amorphous In-Ga-Zn oxide (In:Ga:Zn = 2:1:2), Zn atom (bonded to 4 O; 2.67 Å from the defect) at an O vacancy holding two H (charge +2; as one H on metal and a hydroxyl; the missing O was bonded to 1 In, 1 Ga and 2 Zn; nearest metals Zn at 1.8 Å, Zn at 2.0 Å, Ga at 2.2 Å, In at 2.9 Å and Zn at 3.3 Å) by r2SCAN (remark: such values missed their lab check; a learned potential made the glass) -> quadrupole coupling C_Q of ⁶⁷Zn -22.0 MHz, field-gradient asymmetry η 0.85
dehydrated a-SiO2 (strained, exposed Si sites, 1.4 free OH nm⁻²), Si atom (in SiH3; bonded to 3 H, and to O of the surface) of reacted trisilylamine (split into H6NSi2 (on Si) and SiH3 (on O)), coverage 0.69 per nm² by PBEsol ΔSCF on r2SCAN+rVV10 geometries (remark: not checked against measurements; one small patch, and a learned potential made the glass; the surface is metastable, as it has a lower form; other products may be lower) -> core-level Si 2p3/2 binding-energy shift (relative to Si bonded to 3 H and N in gaseous SiH3(NSi2H6)) 0.02 eV
ClF3 on β-Ga2O3(010) with a fluorinated surface of 2.9 terminal and 8.7 bridging F per nm², coverage 0.73 per nm², intact by r2SCAN+rVV10 (remark: the surface is metastable, as it has a lower form) -> shortest bond from adsorbate F to surface Ga 1.88 Å, largest change in Cl-F bond length on adsorption 0.302 Å
CH2CH* fragmentation step giving CH2* + CH* on a NiAl(110) slab with an Al/Ni mixed termination by rev-vdW-DF2 -> C-C distance in the transition state (breaking bond) 2.04 Å, magnitude of the transition state's imaginary frequency (rigid slab) 391 cm-1, net Bader charge on the adsorbate in the transition state -1.74 e, zero-point correction to the forward barrier -0.09 eV
Zr(cyclo[CCHCHCHCH])(CH3)2Cp adsorbed on Si-terminated ZrSi2(021) (axes c < a < b) by optB88-vdW//rev-vdW-DF2 (remark: the same calculation in rev-vdW-DF2 missed its lab check) -> formation energy (against Zr(s), CH4(g) and H2(g)) 9.29 eV
c-Si, Fe interstitial defect, charge +1, spin 3/2, about C3v symmetry by HSE06 -> net spin on all the Fe atoms 2.77 electrons, net spin on all the Si atoms 0.23 electrons
Al3 Sc1 (Pm-3m), F interstitial defect, another low site, F next to 2 Al, 1.48 Å from the nearest ideal Al site by r2SCAN -> vibrational energy ħω of F in the fixed host (lowest of three modes) 21 meV, vibrational energy ħω of F in the fixed host (middle of three modes) 25 meV, vibrational energy ħω of F in the fixed host (highest of three modes) 58 meV
the reaction MoI2* → MoI* + I* on Mo(321) by harmonic transition-state theory on rev-vdW-DF2 (remark: this method missed its lab check on barriers; DFT didn't follow the whole path) -> log10 of the forward rate constant in s⁻¹ (200 °C) 9.6, log10 of the forward rate constant in s⁻¹ (300 °C) 10.1, log10 of the forward rate constant in s⁻¹ (400 °C) 10.4, log10 of the backward rate constant in s⁻¹ (300 °C, per site at unit coverages) 10.6
reaction Rh(acac)3(g) + 6 chd(g) → Rh(s) + 11/2 C6H6(g) + 6 CH3C(CH2)OH(g), acac: acetylacetonate, chd: 1,3-cyclohexadiene by ωB97M-V with measured sublimation enthalpies (remark: this method missed its lab check) -> reaction enthalpy at 298 K -1.76 eV
rutile GeO2 (P42/mnm), Ti on Ge's site, net spin 0 μB at charge 0 and 1 μB at charge -1 by HSE06 (remark: such values missed their lab check) -> relaxation energy (charge 0, from the geometry of charge -1) 0.86 eV, Huang Rhys factor (charge 0, from the geometry of charge -1) 11, effective phonon energy (charge 0, along the 0/-1 configuration coordinate) 72 meV, relaxation energy (charge -1, from the geometry of charge 0) 0.84 eV, Huang Rhys factor (charge -1, from the geometry of charge 0) 11, effective phonon energy (charge -1, along the 0/-1 configuration coordinate) 70 meV
the gas-phase dissociative ionization e⁻ + MoOCl(OMe) → MoO(OMe) + Cl⁺ + 2 e⁻ by ωB97M-V//ωB97X-D3(BJ) (remark: not checked against measurements) -> thermochemical threshold energy at 0 K 17.33 eV
otherwise hydrogen-covered Si0.75Ge0.25(001)-(2×1) surface, epitaxially strained to the Si lattice parameter (−1.0%), reaction SiH2Cl2(g) → SiH2Cl* + Cl* (dissociative adsorption) at the two atoms of one dimer (bare Ge and bare Ge), 2.36 nm² cell by HSE06-D3(BJ)//r2SCAN+rVV10 with a ωB97M-V cluster correction (remark: r2SCAN+rVV10 missed its lab check on barriers; one random arrangement of the alloy) -> activation barrier (from the adsorbed state) 0.47 eV, transition-state energy (relative to the separated reactants) -0.06 eV, reverse barrier 1.68 eV, overall barrier (largest rise from any state to a later one) 0.47 eV
α-Al2O3 (R-3c), complex of a H interstitial defect and a Ge atom occupying an Al lattice site, charge 0, C3 symmetry, local vibrational mode: the highest of 2, mainly a stretch of Ge-H by r2SCAN -> share of the mode's kinetic energy (on the defect's H) 0.99, angle of the motion from the c axis (for the defect's H) 0 degrees
amorphous oxide of In and Zn in the atomic ratio 2:1, Zn atom (bonded to 4 O at 1.87 to 2.06 Å), defect-free, quenched sample 1 by r2SCAN with semicore states (remark: such values missed their lab check; a learned potential made the glass) -> quadrupole coupling C_Q of ⁶⁷Zn -27.6 MHz
gas-phase dissociative electron attachment e⁻ + Nb(NtBu)(OH) → Nb(NtBu) + OH⁻ by ωB97M-V//ωB97X-D3(BJ) (remark: not checked against measurements; a ground state's spin is unsure) -> thermochemical threshold energy at 0 K 3.17 eV
the gas-phase dissociative ionization e⁻ + AlMe2(nBu) → AlMe(nBu) + CH3⁺ + 2 e⁻ by PBE0-D3(BJ)//ωB97X-D3(BJ) (remark: not checked against measurements) -> thermochemical threshold energy at 0 K 13.38 eV